Computed values

- disordered RuO2 layer on Ru(0001), with 3.8 OH per nm² (a model of ruthenium's native oxide) versus amorphous HfO2 with 6.7 OH per nm², initial uptake of tetrakis(dimethylamido)hafnium with no inhibitor, precursor partial pressure 10 Pa: transition-state theory on optB88-vdW//r²SCAN+rVV10 (no better than guessing on published processes) (remark: r2SCAN+rVV10 missed its lab check on sticking probabilities; first steps on ideal surfaces, not a film's selectivity; one patch of a glass that a learned potential made; this approach missed its lab check on selectivity; uptake on oxidised Ru may be too high) log₁₀(r(oxidised Ru)/r(HfO2)), T = 150 °C 0.0, log₁₀(r(oxidised Ru)/r(HfO2)), T = 250 °C 0.0, log₁₀(r(oxidised Ru)/r(HfO2)), T = 350 °C 0.0